Within LAK, Mg3Zn5O8 in Pm is found to have a mean electron mass of 0.29 electron masses.
Within PBE, orthorhombic Ba3Ti2SnO9 in Cmmm, no. 65 is found to have a mean electron mass of 2.43 electron masses.
rhombohedral Cd5Zn3SSe7 in R3m, no. 160 was studied in vdW-DF-cx, where its mean electron mass equals 0.08 electron masses.
tetragonal W3MoO12 in P4, no. 75 was studied in LDA (remark: doubtful), where its mean electron mass equals 0.23 electron masses.
Within LDA, orthorhombic Al2TaNbO8 in Pnc2, no. 30 (remark: doubtful) is found to have a mean electron mass of 0.96 electron masses.
Within PBEsol, trigonal NaAgCl2 in P-3m1, no. 164 ((0001)-plane biaxial strain: -0.75%) is found to have a mean electron mass of 0.39 electron masses.
Within WC, a 2D sheet of GeTe (remark: doubtful) is found to have a mean electron mass of 0.11 electron masses.
calcite-type ZnCO3 (under biaxial strain of +1.6% in the (0001) plane, other dimensions fixed) was studied in PBEsol, where its mean electron mass equals 0.64 electron masses.
monoclinic PbCd3Se4 in Cm, no. 8 ((100)-plane biaxial strain: +2.4%) was studied in PW91 (remark: doubtful: the k-points may have missed a band edge, or a crossing of bands), where its mean electron mass equals 0.28 electron masses.
tetragonal RbPbI2Br in P4/mmm, no. 123 (at 3 GPa) was studied in PBE+D3, where its mean electron mass equals 0.09 electron masses.
trigonal CdZnSSe in P3m1, no. 156 (+1.2% [0001] uniaxial strain) was studied in PBEsol, where its mean electron mass equals 0.09 electron masses.
BaAl2HfO6 in R32 (at 4.5 GPa) was studied in PBE, where its mean electron mass equals 0.54 electron masses.
Within GLLB-SC, a 2D sheet of Bi2Sb4Se6Te3 (biaxial in-plane strain ε = -1.2%) is found to have a mean electron mass of 0.13 electron masses.
Within GFN1-xTB (tight binding), trigonal GeSi7C8 in P3m1, no. 156 is found to have a mean electron mass of 0.50 electron masses.
Within r2SCAN, rhombohedral Tl3AsSe3 in R3m, no. 160 is found to have a mean electron mass of 0.34 electron masses.
Within vdW-DF-cx, hexagonal WSSe in P-6m2, no. 187 is found to have a mean electron mass of 0.44 electron masses.
monoclinic Mg4ZnS5 in C2/m, no. 12 was studied in PBEsol, where its mean electron mass equals 0.34 electron masses.
InY2AlN4 in P3m1 (-0.5% biaxial strain in the (0001) plane) was studied in PBEsol, where its mean electron mass equals 0.17 electron masses.
trigonal SnSi7C8 in P3m1, no. 156 (under +2.25% shear between [11-20] and [0001]) was studied in LDA, where its mean electron mass equals 0.40 electron masses.
tetragonal RbMg2AsSe in I-4m2, no. 119 (with the lattice vectors of RbCd2AsSe) was studied in r2SCAN, where its mean electron mass equals 0.17 electron masses.
A sheet of WSeTe (+2% uniaxial strain in its plane, at right angles to a shortest lattice vector, other dimensions held) was studied in PBEsol, where its mean electron mass equals 0.31 electron masses.
rhombohedral LaYAl2O6 in R32, no. 155 was studied in PBE, where its mean electron mass equals 1.30 electron masses.
PbAl2ZrO6 in P4/mmm was studied in SCAN, where its mean electron mass equals 0.72 electron masses.
triclinic Hg2B2O5 in P-1, no. 2 (with the lattice vectors of Cd2B2O5) was studied in PBEsol, where its mean electron mass equals 0.54 electron masses.